Calculated properties

We ran TASK on the C_Si–F complex near the interface between SiO2 and the polar faces of 4H-SiC (in the 4H-SiC, 0.8 Å away from interface 1 with SiO2, Si face (0001)) (remark: one site in one model; shallow levels aren't counted) and found that its stable charge state at the VBM of 4H-SiC is 1 e and its stable charge state at the CBM of 4H-SiC is 0.00 e.